Simulation summary

Task: estimate the rev-vdW-DF2//r2SCAN+rVV10 result for the reaction 1/2 H2(g) → H(surface) on bare Mo(100) following hydrogen adsorption, 20.2 × 10¹⁴ cm⁻² H added (surface unit cell of 0.79 nm²) (remark: r2SCAN+rVV10 missed its lab check; r2SCAN+rVV10's magnetism here may be an artefact).
Answer: average reaction energy from zero to this coverage -0.62 eV and average reaction energy from 15.2 per nm² to this coverage -0.62 eV

Q: What does DFT (LDA) give for polar orthorhombic HfO₂ (space group Pca2_1) with 6.25% of the cations replaced by La and 6.25% by Nb (-2% biaxial strain relative to the polar phase's (001) plane, lowest-energy orientation for this phase, one Hf₂₈La₂Nb₂O₆₄ SQS cell) (remark: not checked against measurements)?
A: The calculated bandgap energy (counting any defect levels) is 3.07 eV.

Task: estimate the optB88-vdW//rev-vdW-DF2 result for O₃* → O₂* + O* on Ir(211) precovered with 9.1 O/nm² (1.09 nm² surface supercell) (remark: not checked against measurements; the layer rearranges into a higher form than its reference, and a lower one may exist; an adsorbed state may be short-lived; it may split as it lands; the layer has a lower arrangement that the search missed; the search may have missed a lower arrangement of the layer).
Answer: reaction energy E_rxn, non-interacting separate adsorbates -2.42 eV

Q: What does r2SCAN ΔSCF on r2SCAN+rVV10 geometries give for a C atom (in C8H17CoN2; bonded to H, N and 2 C; one of 2 alike) of the adsorbed product of the step O-H* + Co(iPr-amd)2 → O-Co(iPr-amd)* + HiPr-amd (iPr-amd = N,N'-diisopropylacetamidinato) on OH-terminated α-cristobalite SiO₂(101) bearing 4.9 single Si–OH groups per square nanometer (areal coverage of 0.61 per square nanometer) (remark: not checked against measurements; the product may have lower forms)?
A: The C 1s binding energy shift relative to C bonded to 4 H in gas-phase CH₄ is 0.20 eV, the initial-state contribution to the C 1s core-level shift relative to C bonded to 4 H in gas-phase CH₄ is 1.99 eV and the electronic relaxation part of the carbon 1s XPS shift, referenced to C attached to 4 H in CH₄ vapour is -1.79 eV.

Task: estimate the HSE06 at r2SCAN's lattice result for the (N(O)–F(O)) defect complex in hexagonal La₂O₃ (charge -2, at a 6-fold site of O and a 4-fold site of O, C1 symmetry, local vibrational mode: the only one) (remark: its lab check passed, but had no case like this; may lie within the host's longitudinal optical band).
Answer: harmonic frequency calculated in the 70-atom host supercell with one k-point 613 cm⁻¹

Task: estimate the PBEsol on HSE06 geometries result for the Br(O) defect in monoclinic Ga₂O₃ (charge +2, spin 1/2, on the O site with 3 Ga at a mean 1.91 Å, about C1 symmetry, nucleus: Ga with 4 O at 1.80 to 1.93 Å, 1.93 Å from the atom with the most spin) (remark: this charge is never the stable one).
Answer: ⁶⁹Ga quadrupolar coupling constant C_Q 26.5 MHz and integrated spin magnetization in the atom's Voronoi volume -0.004 electrons

Task: estimate the DD-PBE0 on HSE06 geometries result for C on O's site next to F on O's site in HfZrO4 [Pc] (polar orthorhombic phase, Hf and Zr in alternate (001) planes, charge 0, spin 1/2, on the O site with 1 Hf and 2 Zr at a mean 2.11 Å and the O site with 2 Hf and 2 Zr at a mean 2.19 Å, about C1 symmetry, nucleus: O with 2 Hf at 2.12 to 2.23 Å and 2 Zr at 2.15 to 2.27 Å, 2.55 Å from the atom with the most spin) (remark: this charge is never the stable one).
Answer: isotropic ¹⁷O HFCC -22.1 MHz, uniaxial hyperfine constant b of the oxygen-17 nucleus (A∥ = a + 2b) -8.56 MHz, ¹⁷O quadrupole coupling constant -1.12 MHz and integrated spin magnetization in the atom's Voronoi volume 0.056 electrons

Task: estimate the DFT (r2SCAN) result for the Bi(Y) defect in C-type O₃Y₂ (Y site in a shell of 6 O, mean radius 2.28 Å, charge states -1 and -2 with net moments of 1 μB and 0 μB respectively, the -2 state being metastable) (remark: one charge is never the lowest (negative U)).
Answer: generalized coordinate change ΔQ, charge states -1/-2 6.53 amu^½ Å and largest single-atom relaxation between charge states -1 and -2 0.42 angstrom

Task: estimate the harmonic transition-state theory on r2SCAN+rVV10//rev-vdW-DF2 result for the elementary step *SiHF → *SiF + *H on the Ni/Si-terminated (010) facet of NiSi in the cell setting with b < a < c (remark: the same calculation in rev-vdW-DF2 missed its lab check on barriers).
Answer: log10(k_f/s⁻¹) at 200 °C 8.6, log10(k_f/s⁻¹) at 300 °C 9.5, log10(k_f/s⁻¹) at 400 °C 10.1 and log10 of the backward rate constant in site⁻¹ s⁻¹ at 300 °C and unit coverages 6.9

Task: estimate the DFT (r2SCAN) result for Ni at the Σ13 (431)[-111] symmetric tilt grain boundary in fcc Cu (1.02 solute atoms per nm²) (remark: this method missed its lab check; the solute's site lies off the boundary plane).
Answer: segregation energy at the most stable site, relative to the most stable site in bulk Cu (negative = bound) 0.02 eV

Task: estimate the r2SCAN+rVV10 result for an initially bare amorphous Al₂O₃ slab with 5.4 O/nm² removed and 2 Cl added in place of each (surface unit cell of 1.11 nm²) (remark: a rebuilt layer, which a real surface needn't reach; one patch of a glass that a learned potential made).
Answer: number of cleaved back bonds in the supercell 8

Task: estimate the HSE06 on r2SCAN geometries result for a Ga atom (bonded to 4 O at 1.80 to 1.91 Å) (the higher in coupling of 2 such) in amorphous In-Ga-Zn-O (In:Ga:Zn = 2:3:1) (undefected host, quenched structure no. 4) (remark: such values missed their lab check; a learned potential made the glass).
Answer: NQCC C_Q for Ga-71 -12.3 MHz

Q: What does harmonic transition-state theory on RPBE//rev-vdW-DF2 give for the reaction Rh(EtCp)(cod)* + O* → Rh(cyclo[CH2CH2CHCHCH2CHCHCH])(EtCp)* + OH* on Rh(211) precovered with 7.9 O per nm² (1.78 nm² cell, cod: 1,5-cyclooctadiene) (remark: the layer rearranges into a higher form than its reference, and a lower one may exist; may be too fast, as any rise to the separated fragments isn't counted)?
A: The log10 of the forward rate coefficient in s⁻¹ per surface site at 200 °C, for unit coverages of the reactants is -13.8, the log10 of the forward rate coefficient in s⁻¹ per surface site at 300 °C, for unit coverages of the reactants is -9.3 and the log10 of the forward rate coefficient in s⁻¹ per surface site at 400 °C, for unit coverages of the reactants is -6.1.

Q: What does HSE06 ΔSCF on r2SCAN+rVV10 geometries give for a surface O atom (bonded to Ga and In, and to Sn of the adsorbate; 0.4 Å below the adsorbate-free surface's top heavy atom) beside the adsorbed product of the step O-SnMe(NMe2)2* + H2O → O-SnMe(NMe2)(OH)* + HNMe2 (earlier: SnMe(NMe2)3 binds at O-H and loses NMe2 as HNMe2) on amorphous InGaZnO₄ with a surface OH density of 6.9 nm⁻² (areal coverage of 0.86 per square nanometer) (remark: its lab check passed, but had no case like this; one small patch, and a learned potential made the glass; the surface is metastable, as it has a lower form; the product may have lower forms)?
A: The binding energy E_b of the oxygen 1s level with respect to the vacuum level of the surface without adsorbates (calibrated to one measured line) is 535.06 eV and the O 1s BE shift from the substrate signal is 0.52 eV.

Q: What does hybrid DFT (HSE06) give for the (Siᵢ–Bi(Si)) defect complex in diamond cubic Si (ground-state structure at each charge state q)?
A: The V_rel (q = -1, E_F = VBM) is 24.1 Å3, the relaxation volume ΔV_rel of the -1 charge state, Fermi energy at the conduction band edge is 26.9 Å3, the lowest (most negative or least positive) strain derivative of the formation energy among defect orientations, (001) biaxial tension, charge state -1, Fermi level at the valence band maximum is -320 meV/%, the maximum dE_f/dε over defect orientations for biaxial tensile strain in the (001) plane, q = -1, E_F at the VBM is 85 meV/%, the strain derivative of the defect formation energy for uniaxial stress along [110] (tensile strain positive), charge state -1, E_F at the VBM, minimum over defect orientations is -187 meV/% and the formation energy change per unit tensile strain under [110] uniaxial stress, highest value over orientations, q = -1, E_F at the valence band maximum is 42 meV/%.

Q: What does transition-state theory with Eckart tunneling on PW6B95-D3(BJ)//ωB97X-D3(BJ) give for the gas-phase ligand-exchange reaction TaF₅ + In(CH₃)₃ → Ta(CH₃)F₄ + In(CH₃)₂F (remark: not checked against measurements; in ωB97M-V at 300 °C it's limited by the products' separation, so only an upper bound; overstated, as the saddle lies below the reactants)?
A: The common logarithm of the high-pressure limiting rate coefficient in cm³ molecule⁻¹ s⁻¹ at 100 °C is -15.0, the common logarithm of the high-pressure limiting rate coefficient in cm³ molecule⁻¹ s⁻¹ at 200 °C is -13.7, the common logarithm of the high-pressure limiting rate coefficient in cm³ molecule⁻¹ s⁻¹ at 300 °C is -12.9 and the common logarithm of the high-pressure limiting rate coefficient in cm³ molecule⁻¹ s⁻¹ at 400 °C is -12.3.